According to r²SCAN+rVV10, the reaction Ru(C6H6)(chd) → C12H13Ru* + H* (by C-H scission; Ru(C6H6)(chd) = (benzene)(1,3-cyclohexadiene)ruthenium) at a full inhibitor layer of bis(dimethylamino)dimethylsilane (bound by SiMe2(NMe2)2 → SiC6H17N2* + ½ H2; 1.9 per nm²), less one molecule per cell, on bare ruthenium(0001) (surface cell area 1.57 nm²) has a net Bader charge of the reacting Ru atom at the TS of 0.07 e, a net Bader charge of the reacting C atom at the TS of -0.28 e and a net Bader charge of the reacting H atom at the TS of -0.05 e.